## rutile (titania), magnesium incorporated on the titanium sublattice complexed with an interstitial hydrogen atom, charge 0, spin 1/2, about C1 symmetry, nucleus: O with 3 Ti at 1.93 to 1.98 Å, 2.69 Å from the atom with the most spin
r2SCAN on HSE06 geometries results
remark: this charge is never the stable one
nuclear quadrupole coupling constant of ¹⁷O: 1.31 MHz
net unpaired spin inside the atomic Voronoi polyhedron: 0.029 electrons

## baddeleyite (zirconium dioxide), tantalum incorporated on the zirconium sublattice, charge 0, spin 1/2, about C1 symmetry, nucleus: O with 3 Zr at 2.17 to 2.25 Å and 1 Ta at 2.23 Å, 2.23 Å from the atom with the most spin
r2SCAN on HSE06 geometries results
nuclear quadrupole coupling constant of ¹⁷O: -1.41 MHz
net unpaired spin inside the atomic Voronoi polyhedron: 0.025 electrons